First-principles data

Task: estimate the PBEsol result for hexagonal TaNiCu (P-6m2, hexagonal).
Answer: Θ<sub>D</sub> (elastic) 352.8 K

Task: estimate the r2SCAN result for Ga substituting for Si in chalcopyrite ZnSiAs2 (I-42d) (12.5% Ga).
Answer: unit cell dimension a 5.590 Å, c lattice constant 11.05 Å, average distance from the dopant site to its 4 nearest neighbors 2.435 Å and ΔV/V (per-atom volumes) 0.533 %